First-principles data

Calculations on CoAuCu2Zn4 (space group Pmmm) with TPSS (remark: doubtful: it includes the strain energy of another functional's geometry) yield a formation energy of -0.09 eV per atom. With PBE, we obtain for MgZn3Se4 (space group Pm-3m) a formation energy of -0.60 eV per atom.